At the hybrid DFT (HSE06) level, Pt3RhCa2 [R-3m, rhombohedral] (+2.25% shear strain between [1-100] and [0001]) (remark: without LO-TO splitting) shows a top zone-centre optical mode of 238 cm-1.
At the MACE-MPA-0 (machine-learned potential) level, Cu4NaP3 [R-3m, rhombohedral] shows a ΔE_f of -0.13 eV/atom.
According to DFT-PBEsol, PdTa2 [I4/mcm, tetragonal] (remark: without LO-TO splitting) has a top zone-centre optical mode of 338 cm-1.
According to SCAN+rVV10, Ti3TeO5 [P31m] (remark: doubtful) has an electron band mass of 2.41 m_e.
According to DFT-PBEsol, IrY2Si2 [P4/mbm, tetragonal] has a cell volume per atom of 18.4 Å³ per atom.
At the MS-B86bl level, Al2Ga4BSb7 [R3m, rhombohedral] shows a near-Fermi-level density of states (DOS, window half-width ≈ 0.4 eV) of 0.051 states/eV per atom.
At the hybrid DFT (HSE06) level, TeSeO6 [R-3, rhombohedral] (+1.2% uniaxial strain along [0001]) shows a calculated lowest direct band-gap energy E_dir of 2.546 eV.
At the DFT (r2SCAN) level, Sn4MgSe5 [R-3m, rhombohedral] (-0.5% biaxial strain in the (0001) plane) shows a cell parameter a of 4.164 Å, a c lattice constant of 51.84 Å, a crystal density of 5.721 g/cm^3, a nearest-neighbor distance averaged over all atoms of 2.936 Å, a d_min(Sn–first shell) of 2.985 Å and a d_max from Sn to its first coordination shell of 3.030 Å.
According to DFT-PBEsol, Al3P2As [I-4m2, tetragonal] has a cell parameter a of 3.918 Å, a c lattice constant of 16.61 Å, a crystal density of 2.837 g/cm^3, a nearest-neighbor distance averaged over all atoms of 2.389 Å, a d_min(Al–first shell) of 2.379 Å and a d_max from Al to its first coordination shell of 2.438 Å.
At the OFR2 level, ZnS [P63mc, hexagonal] (at 2.5 GPa) shows a calculated energy band gap of 2.36 eV. Experiment gives ZnS (phase not stated) at ambient pressure a band gap of 3.7 eV (0 K).
At the MACE-MPA-0 (machine-learned potential) level, GaNiFeMn [F-43m, cubic] (at 2.5 GPa) shows a frequency of the lowest Γ-point optical mode (negative values denote imaginary frequencies) of 212.6 cm-1.
At the DFT (r2SCAN) level, Pt9NiMn2 [P-3m1, trigonal] (+0.8% biaxial strain in the (0001) plane) shows a frequency of the lowest Γ-point optical mode (negative values denote imaginary frequencies) of -34.73 cm-1.
At the HSE06+BSE level, w-BN [P63mc] (-1.2% uniaxial strain along [11-20]) shows a lowest direct exciton binding energy of 0.518 eV and a 589 nm refractive index with excitonic contributions included of 2.200. In the lab, unstrained BN (cubic, F-43m) shows a refractive index of 2.12. In the lab, unstrained BN (hexagonal, P63/mmc) shows an exciton binding energy of 150 meV (approximate).
According to r2SCAN+rVV10, PtCoRuW [Pmmm, orthorhombic] has a calculated energy band gap of 0.00 eV.
According to DFT (r2SCAN), BaKSeCl [P4/mmm, tetragonal] has a ΔE_f of -2.26 eV/atom.
According to HISS, Cu3AuO2 [P2, monoclinic] has a cell volume per atom of 14.1 Å³ per atom.